Simulation summary

r²SCAN predicts that Cd3IrO6 (space group R3) has a formation energy of -1.04 eV atom⁻¹.